* diamond-cubic Ge, Cr substitutional, defect charge -1, spin magnetic moment 3 μB: PBEsol (remark: from a small supercell, whose images affect the defect strongly) Cr-Ge bond length (3 nearest Ge atoms) 2.41 Å, Cr–Ge distance (4th nearest Ge atom) 2.41 Å